rev-vdW-DF2//r2SCAN+rVV10 gives PH3 adsorbed on AlN(10-10), with one NH2 on each top Al and one H on each top N (coverage 1.08 per nm², intact) (remark: not checked against measurements) an adsorption energy, defined as E(adsorbate/surface) − E(surface) − E(free adsorbate) of -0.21 eV.

r²SCAN predicts that Ti migration by the vacancy mechanism in PtAl2 (Fm-3m) (on Al's site, paired with a vacancy of Al) has a Bader atomic charge of titanium in the transition-state configuration of 1.54 e, a transition-state titanium magnetic moment of 0 μB, a relaxation volume at the saddle point of -1.2 Å^3, a minimum Ti-Pt distance at the transition state of 2.55 Å and a minimum Ti-Al distance at the transition state of 2.99 Å.

r2SCAN+rVV10 gives a 3-atom Re cluster on α-cristobalite SiO2(101) with 4.9 F per nm² (lowest flat-lying form) a minimum Re–Re distance within the cluster of 2.23 Å, a d_min to surface F of 2.48 Å, a Bader charge transfer from the cluster to the support (positive when the cluster loses electrons) of 0.16 e, a sum of the Hirshfeld spin moments of the cluster atoms of 3.0 μB and an adhesion energy from a single-point free-cluster reference at the supported geometry (positive if bound) of 0.74 eV.

ωB97M-V//ωB97X-D3(BJ) predicts that gaseous Cr(CO)4(NCMe)⁺ (quartet, cation of: (acetonitrile)tetracarbonylchromium) (remark: a ground state's spin is unsure) has an electronic spin-state splitting E_doublet − E_quartet of 0.16 eV.